Calculated properties

ordered Cd0.25Zn0.75S0.75Se0.25 in Pm, +1.5% biaxial strain in the (001) plane by PBEsol => lattice parameter a 6.533 Å, b-axis lattice constant 3.962 Å, lattice constant c 6.699 Å, theoretical density 4.633 g/cm3, mean nearest-neighbor separation 2.367 Å, smallest first-neighbour distance of zinc 2.308 Å
Nb3S5Se, free-standing 2D crystal by PBEsol (remark: doubtful) => vacuum work function 5.96 eV